Calculated properties

Nb₇Au [P4/mmm]
functional: rev-vdW-DF2
density of states within about 0.4 eV of the Fermi level: 0.904 states/eV per atom

Ti₃Bi [C2], neutral Bi_Ti (14-fold site), 32 atoms per supercell
functional: HSE06
density of states within about 0.4 eV of the Fermi level: 0.609 states/eV per atom

CuMn2Se4 [Fd-3m]
functional: PBEsol
density of states within about 0.4 eV of the Fermi level: 0.645 states/eV per atom
spin polarisation near the Fermi level: -36.37 %
largest spin moment on one atom: 2.561 μB

Chevrel phase CaMo₆S₈, Cl_S (next to 1 Ca and 3 Mo), site fraction 1/16
functional: r2SCAN
density of states within about 0.4 eV of the Fermi level: 0.462 states/eV per atom

Mg₂RuSn [P6₃/mmc], neutral Sn_Mg, 32 atoms per supercell
functional: r2SCAN
remark: doubtful: the average over energy may be far from the value at the Fermi level itself, and can even change the other way
density of states within about 0.4 eV of the Fermi level: 0.542 states/eV per atom

Cu₄SnSiSe₂Te₄ [Cm]
functional: SCAN
density of states within about 0.4 eV of the Fermi level: 0.230 states/eV per atom

Sc₂Ni₅Cu₅ [Pmmm]
functional: rev-vdW-DF2
density of states within about 0.4 eV of the Fermi level: 0.717 states/eV per atom

LaZrTe₃ [C2/m], neutral V_Te (3-fold site), 30 atoms per supercell
functional: PBEsol
density of states within about 0.4 eV of the Fermi level: 0.605 states/eV per atom

NpNi2Si2 [I4/mmm]
functional: MS-B86bl
density of states within about 0.4 eV of the Fermi level: 1.620 states/eV per atom
largest spin moment on one atom: 3.459 μB

AsP [R-3m]
functional: optB88-vdW
density of states within about 0.4 eV of the Fermi level: 0.160 states/eV per atom

Au₃O₄ [P2₁/c]
functional: r2SCAN+SOC
density of states within about 0.4 eV of the Fermi level: 0.365 states/eV per atom

ordered Hf₀.₅Ti₀.₅Rh₃ [P4/mmm]
functional: vdW-DF-cx
density of states within about 0.4 eV of the Fermi level: 0.916 states/eV per atom

Sc₂Pd₄ZnIn [R-3m], Mg_Sc, site fraction 1/8
functional: r2SCAN
density of states within about 0.4 eV of the Fermi level: 0.492 states/eV per atom

AlB2-type yttrium disilicide, As_Si, 12.5% As doping
functional: BEEF-vdW
density of states within about 0.4 eV of the Fermi level: 0.497 states/eV per atom

Co₂AuSe₄ [I4₁/amd], neutral V_Co, 28 atoms per supercell
functional: HSEsol
density of states within about 0.4 eV of the Fermi level: 0.352 states/eV per atom

TaMoS₄ [Pc]
functional: r2SCAN+SOC
density of states within about 0.4 eV of the Fermi level: 0.432 states/eV per atom

TiMo₂SiC₄ [P3m1], neutral Oᵢ, 32 atoms per supercell
functional: LDA
density of states within about 0.4 eV of the Fermi level: 0.296 states/eV per atom

Rh₃Zn₂Al [Cmmm]
functional: HSE06
density of states within about 0.4 eV of the Fermi level: 0.264 states/eV per atom

LaRh6Sn4 [P-6m2], In substituting for Sn (6-fold site), 25% In
functional: HISS
density of states within about 0.4 eV of the Fermi level: 0.344 states/eV per atom

Pd8Zn2Se [P4/mmm], Br substituting for Se, 1 in 4
functional: HSEsol
density of states within about 0.4 eV of the Fermi level: 0.426 states/eV per atom

Zr₅Pb₃Te [P6₃/mcm], neutral V_Zr (7-fold site), 36 atoms per supercell
functional: PBEsol
density of states within about 0.4 eV of the Fermi level: 0.550 states/eV per atom

Fe₂PdB₂ [P4/mbm]
functional: HSE06
density of states within about 0.4 eV of the Fermi level: 0.304 states/eV per atom
spin polarisation near the Fermi level: -44.78 %
largest spin moment on one atom: 3.119 μB

Ag₁₅In₄Sb [P4/mmm], neutral V_In (site 2 of 2), 40 atoms per supercell
functional: r2SCAN
density of states within about 0.4 eV of the Fermi level: 0.283 states/eV per atom

TiRu5Al4 [P4/mmm], neutral Ru-on-Al antisite (site 1 of 2), 40-atom cell
functional: r2SCAN+SOC
density of states within about 0.4 eV of the Fermi level: 0.631 states/eV per atom

ordered ScSe₀.₈S₀.₂ [I4/m], Te_Se, site fraction 1/12
functional: PBEsol
density of states within about 0.4 eV of the Fermi level: 0.516 states/eV per atom

Sn₅Ge₅Si₂ [Cm], neutral Si_Ge (next to 2 Ge and 2 Sn), 36 atoms per supercell
functional: r2SCAN+SOC
density of states within about 0.4 eV of the Fermi level: 0.065 states/eV per atom

TiRh₄Al₅ [P4/mmm], neutral V_Al (site 3 of 3), 40 atoms per supercell
functional: r2SCAN
density of states within about 0.4 eV of the Fermi level: 0.369 states/eV per atom

Cr3Ge [Pm-3n]
functional: HSE03
density of states within about 0.4 eV of the Fermi level: 0.572 states/eV per atom

Hf₇TiC₆N₂ [Cm], neutral C_N (site 2 of 2), 32 atoms per supercell
functional: HSE06
density of states within about 0.4 eV of the Fermi level: 0.109 states/eV per atom

SrCa₂Zn₂Si₂ [R-3m], neutral Caᵢ, 28 atoms per supercell
functional: HISS
density of states within about 0.4 eV of the Fermi level: 0.305 states/eV per atom

Ga4N2PAs [Pm], Zn substituting for Ga (site 1 of 4), 1 in 16
functional: r2SCAN
density of states within about 0.4 eV of the Fermi level: 0.118 states/eV per atom

Pt₂NiCu₂Al₇ [Cm], Au_Cu (next to 8 Al), 25% Au doping
functional: r2SCAN
density of states within about 0.4 eV of the Fermi level: 0.395 states/eV per atom